CaSn3F12 (P-1)
functional: derived from HSE06, and from the study of self-trapping (r2SCAN, with the carrier's self-interaction removed), with any spin-orbit correction
calculated band gap (including any spin-orbit correction) minus the self-trapped hole level depth: 1.84 eV

InAsS4 (I-4)
functional: derived from HSE06, and from the study of self-trapping (r2SCAN+rVV10, with the carrier's self-interaction removed), with any spin-orbit correction
calculated band gap (including any spin-orbit correction) minus the self-trapped hole level depth: 2.41 eV

Na3GaSiO5 (Pna21)
functional: derived from HSE06, and from the study of self-trapping (r2SCAN, with the carrier's self-interaction removed), with any spin-orbit correction
calculated band gap (including any spin-orbit correction) minus the self-trapped hole level depth: 2.55 eV

YTa3O9 (P21/m)
functional: derived from HSE06, and from the study of self-trapping (r2SCAN, with the carrier's self-interaction removed), with any spin-orbit correction
calculated band gap (including any spin-orbit correction) minus the self-trapped hole level depth: 2.45 eV

cadmium hydroxyfluoride (P212121)
functional: derived from HSE06, and from the study of self-trapping (r2SCAN+rVV10, with the carrier's self-interaction removed), with any spin-orbit correction
calculated band gap (including any spin-orbit correction) minus the self-trapped hole level depth: 2.46 eV

Na8GaAl4HSi6BO26F (P1)
functional: derived from HSE06, and from the study of self-trapping (r2SCAN, with the carrier's self-interaction removed), with any spin-orbit correction
calculated band gap (including any spin-orbit correction) minus the self-trapped hole level depth: 1.59 eV

NaTeO3F (P21/c)
functional: derived from HSE06, and from the study of self-trapping (r2SCAN+rVV10, with the carrier's self-interaction removed), with any spin-orbit correction
calculated band gap (including any spin-orbit correction) minus the self-trapped hole level depth: 1.75 eV

ordered In0.5Al0.5Cl2 (P21/c)
functional: derived from HSE06, and from the study of self-trapping (r2SCAN, with the carrier's self-interaction removed), with any spin-orbit correction
calculated band gap (including any spin-orbit correction) minus the self-trapped hole level depth: 2.08 eV

Ba2TiO3(O2) (P212121)
functional: derived from HSE06, and from the study of self-trapping (r2SCAN, with the carrier's self-interaction removed), with any spin-orbit correction
calculated band gap (including any spin-orbit correction) minus the self-trapped hole level depth: 3.30 eV

CuAlF4 (P21/c)
functional: derived from HSE06, and from the study of self-trapping (r2SCAN, with the carrier's self-interaction removed), with any spin-orbit correction
calculated band gap (including any spin-orbit correction) minus the self-trapped hole level depth: 1.41 eV

Na2Si25C24H15I (P1)
functional: derived from HSE06, and from the study of self-trapping (r2SCAN+rVV10, with the carrier's self-interaction removed), with any spin-orbit correction
calculated band gap (including any spin-orbit correction) minus the self-trapped hole level depth: 1.55 eV

HgBeF4 (Ama2)
functional: derived from HSE06, and from the study of self-trapping (r2SCAN, with the carrier's self-interaction removed), with any spin-orbit correction
calculated band gap (including any spin-orbit correction) minus the self-trapped hole level depth: 1.65 eV